Simulation summary

At the HSE06 level, CoNi2Si3 (P21/m) (remark: doubtful: it includes the strain energy of another functional's geometry) shows a formation energy of -0.42 eV per atom.